zinc-blende BP (F-43m), interstitial Al, charge +2, 1 unpaired electron by DFT (r2SCAN) -> d(Al–B) for the 4 closest B atoms 2.05 Å, d(Al–P) for the 6 closest P atoms 2.39 Å